Computed values

| Compound | Space group | System | Functional | Result | experiment |
|---|---|---|---|---|---|
| GaAlSb2 | R3m | - | DFT-PBEsol | lattice parameter a 4.343 Å; lattice parameter c 21.27 Å; crystal density 4.877 g cm⁻³; mean nearest-neighbour distance 2.655 Å; shortest Ga nearest-neighbour distance 2.650 Å; longest Ga bond length in the first coordination shell 2.657 Å | - |
| BiSb₃SeTe₅ | Cm, no. 8 | - | PBE+D3(BJ) | lattice parameter a 19.93 Å; lattice constant b 4.256 Å; lattice parameter c 7.384 Å; crystal density 6.898 g cm⁻³; mean nearest-neighbour distance 2.975 Å; conventional unit cell angle β 97.08 degrees | - |
| In₃Ga₂N₅ | Cm, no. 8 | +1.5% uniaxial strain parallel to [010] | DFT-PBEsol | lattice parameter a 11.26 Å; lattice constant b 3.424 Å; lattice parameter c 8.282 Å; crystal density 6.662 g cm⁻³; mean nearest-neighbour distance 2.010 Å; shortest In nearest-neighbour distance 2.138 Å | - |
| 2H-silicon carbide | P6₃mc, no. 186 | ε_biax = +3% in the (0001) plane | DFT-PBE | lattice parameter a 3.183 Å; lattice parameter c 5.046 Å; crystal density 3.007 g cm⁻³; mean nearest-neighbour distance 1.912 Å; shortest Si nearest-neighbour distance 1.912 Å; longest Si bond length in the first coordination shell 1.937 Å | unstrained SiC (2H wurtzite, P63mc): density = 3.2 g/cm³ (single crystal, X-ray density, X-ray diffraction); unstrained SiC (2H, P63mc): a = 3.08 Å (approximate value) |
| KBiO₂ | R3̄m, no. 166 | - | DFT-PBE | lattice parameter a 3.627 Å; lattice parameter c 18.98 Å; crystal density 6.455 g cm⁻³; mean nearest-neighbour distance 2.546 Å; shortest O nearest-neighbour distance 2.457 Å; longest O bond length in the first coordination shell 2.457 Å | - |
| Ba2ZrSnO6 | P4/mmm | at 8 GPa, started as P4/mmm | DFT-PBEsol | lattice parameter a 5.767 Å; lattice parameter c 4.106 Å; crystal density 7.060 g cm⁻³; mean nearest-neighbour distance 2.206 Å; shortest Sn nearest-neighbor distance 2.029 Å | - |
| TiRuTe | F-43m | - | DFT-r2SCAN | lattice parameter a 6.106 Å; crystal density 8.069 g cm⁻³; mean nearest-neighbour distance 2.644 Å; shortest Ru nearest-neighbour distance 2.644 Å; longest Ru bond length in the first coordination shell 2.644 Å | - |
| Pd5CoSi2Ge | Amm2 | -2% uniaxial strain along [100] | DFT-PBEsol | lattice parameter a 3.509 Å; lattice constant b 11.19 Å; lattice parameter c 6.264 Å; crystal density 9.717 g cm⁻³; mean nearest-neighbour distance 2.385 Å; shortest Ge nearest-neighbour distance 2.343 Å | - |
| Pb₄SSe₃ | Pm, no. 6 | under 6 GPa pressure | rev-vdW-DF2 | lattice parameter a 4.085 Å; lattice constant b 4.344 Å; lattice parameter c 11.26 Å; crystal density 9.121 g cm⁻³; mean nearest-neighbour distance 2.775 Å | - |
| NaBiHf₂O₆ | P4/mmm, no. 123 | under 20 GPa pressure | DFT-r2SCAN | lattice parameter a 3.924 Å; lattice parameter c 7.987 Å; crystal density 9.250 g cm⁻³; mean nearest-neighbour distance 2.124 Å; shortest Hf nearest-neighbour distance 1.957 Å; longest Hf bond length in the first coordination shell 2.037 Å | - |
| InScAl₂O₆ | P2₁/c, no. 14 | ε_biax = +1% in the (001) plane | DFT-PBE | lattice parameter a 8.596 Å; lattice constant b 5.188 Å; lattice parameter c 5.132 Å; crystal density 4.503 g cm⁻³; mean nearest-neighbour distance 1.853 Å; shortest O nearest-neighbour distance 1.783 Å | - |
| In₂SeS | P6̄m2, no. 187 | under 1 GPa pressure | PBE+D3(BJ) | lattice parameter a 3.938 Å; lattice parameter c 16.04 Å; crystal density 5.252 g cm⁻³; mean nearest-neighbour distance 2.589 Å; shortest Se nearest-neighbour distance 2.633 Å; longest Se bond length in the first coordination shell 2.633 Å | - |